intermediate minimum on the potential energy surface for the gas-phase ligand exchange In(CH3)Cl2 + Al(CH3)3 → In(CH3)2Cl + Al(CH3)2Cl, spin singlet, original and newly formed bonds coexisting by ωB97M-V//ωB97X-D3(BJ) (remark: not checked against measurements) -> enthalpy at 298 K relative to the separated reactants -96.6 kJ/mol
the reactant complex of the gas-phase abstraction Al(CH3CH(CH3)O)(CH3)2 + F → Al(CH3CH(CH3)O)(CH2)(CH3) + HF, doublet by ωB97M-V//ωB97X-D3(BJ) (remark: not checked against measurements) -> enthalpy at 298 K relative to the separated reactants -340.4 kJ/mol
reactant complex of the gas-phase ligand exchange Sb(N(CH3)2)3 + AlH3 → SbH(N(CH3)2)2 + AlH2(N(CH3)2), multiplicity: singlet by ωB97M-V//ωB97X-D3(BJ) (remark: not checked against measurements) -> enthalpy at 298 K relative to the separated reactants -137.2 kJ/mol
intermediate of the gas-phase oxidative addition Ir(C2H4)(acac) + CH4 → IrH(C2H4)(acac)(CH3), singlet, with both the old and the new bonds; acac: acetylacetonate by r²SCAN-D4//ωB97X-D3(BJ) (remark: not checked against measurements) -> enthalpy at 298 K relative to the separated reactants -78.7 kJ/mol
product complex of the gas-phase abstraction Al(CH3CH(CH3)O)(CH3)2 + NH2 → Al(CH3C(CH3)O)(CH3)2 + NH3, doublet state by PBE0-D3(BJ)//ωB97X-D3(BJ) (remark: not checked against measurements) -> enthalpy at 298 K relative to the separated reactants -176.2 kJ/mol
gas-phase In(CH3)Cl2···Al(CH3)3 adduct formed prior to ligand exchange to In(CH3)2Cl and Al(CH3)2Cl, multiplicity: singlet by r²SCAN-D4//ωB97X-D3(BJ) (remark: not checked against measurements) -> enthalpy at 298 K relative to the separated reactants -37.5 kJ/mol
product complex of the gas-phase ligand exchange Ti(N(CH3)2)2Cl2 + Al(CH3)3 → Ti(N(CH3)2)(CH3)Cl2 + Al(N(CH3)2)(CH3)2, multiplicity: singlet by r²SCAN-D4//ωB97X-D3(BJ) (remark: not checked against measurements) -> enthalpy at 298 K relative to the separated reactants -91.3 kJ/mol
product complex of the gas-phase protolysis Ni(CH2CHCH2)Cp + CH3CH2OH → Ni(CH2CHCH2)(CH3CH2O) + CpH, multiplicity: singlet by r²SCAN-D4//ωB97X-D3(BJ) (remark: not checked against measurements) -> enthalpy at 298 K relative to the separated reactants 48.2 kJ/mol
intermediate of the gas-phase ligand exchange Hf(N(CH3)2)4 + AlI3 → Hf(N(CH3)2)3I + Al(N(CH3)2)I2, spin singlet, new bonds made and old ones not yet broken, off-path by PBE0-D3(BJ)//ωB97X-D3(BJ) (remark: not checked against measurements) -> enthalpy at 298 K relative to the separated reactants -195.4 kJ/mol
reactant complex of the gas-phase reaction RuCp2 + Si(OH)(OSiH3)3 → RuCp(OH) + Si(OSiH3)3(cyclo[CHCHCHCHCH]), singlet; second reactant: a molecular model of a lone silanol; surface modeled: silica by ωB97M-V//ωB97X-D3(BJ) (remark: not checked against measurements) -> enthalpy at 298 K relative to the separated reactants -43.5 kJ/mol
reactant complex of the gas-phase abstraction Ru(EtCp)(dmpd) + F → Ru(cyclo[C(CHCH3)CHCHCHCH])(dmpd) + HF, doublet; dmpd: 2,4-dimethylpentadienyl by r²SCAN-D4//ωB97X-D3(BJ) (remark: not checked against measurements) -> enthalpy at 298 K relative to the separated reactants -262.1 kJ/mol
the product complex of the gas-phase ligand exchange HfH3(CH3O) + SiH4 → HfH4 + SiH3OCH3, singlet by ωB97M-V//ωB97X-D3(BJ) (remark: not checked against measurements) -> enthalpy at 298 K relative to the separated reactants 59.5 kJ/mol
the reactant complex of the gas-phase protolysis RuOF4 + (CH3)3CNH2 → RuO((CH3)3CNH)F3 + HF, singlet by PBE0-D3(BJ)//ωB97X-D3(BJ) (remark: not checked against measurements) -> enthalpy at 298 K relative to the separated reactants -113.1 kJ/mol
gas-phase ZnCl2···SiH(CH3)3 adduct formed prior to ligand exchange to ZnHCl and SiCl(CH3)3, multiplicity: singlet by PW6B95-D3(BJ)//ωB97X-D3(BJ) (remark: not checked against measurements) -> enthalpy at 298 K relative to the separated reactants -34.6 kJ/mol
product complex of the gas-phase protolysis Ir(hfac)(CO)2 + CH3OH → Ir(CH3O)(CO)2 + Hhfac, singlet; Hhfac: hexafluoroacetylacetone (enol), hfac: hexafluoroacetylacetonate by PW6B95-D3(BJ)//ωB97X-D3(BJ) (remark: not checked against measurements) -> enthalpy at 298 K relative to the separated reactants 85.4 kJ/mol
reactant complex of the gas-phase oxidative addition Rh(C2H4)(acac) + H2S → RhH(C2H4)(acac)(SH), singlet; acac: acetylacetonate by PW6B95-D3(BJ)//ωB97X-D3(BJ) (remark: not checked against measurements) -> enthalpy at 298 K relative to the separated reactants -122.1 kJ/mol